First-principles data

hydroxylated α-cristobalite SiO2(101) with 4.9 single silanols per nm², reaction O-H* + Hf(NEt2)4 → O-Hf(NEt2)3* + HNEt2 (first ligand exchange), slab model with a 1.63 nm² lateral cell by r²SCAN+rVV10 (remark: not checked against measurements; includes a rearrangement after desorption; other bonds change too) → desorption energy of the gaseous product -0.46 eV